Calculated properties

[DFT (PBEsol)] Ge [P63/mmc]: lattice parameter a = 2.949 Å, unit cell dimension c = 9.803 Å, density = 6.533 g/cm3, mean NN distance = 2.949 Å, smallest interatomic separation = 2.949 Å [measured: Ge (Fd-3m): density 5.323 g/cm³ (at STP)]
[DFT (PBE)] TiMoN₂ [P6̄], substitutional tungsten on the molybdenum site (site 1 of 3), 1/9 substitution: lattice parameter a = 5.088 Å, unit cell dimension c = 5.671 Å, ⟨d_NN⟩ (dopant site, 6-fold coordination) = 2.121 Å, relative change in mean atomic volume = 0.054 %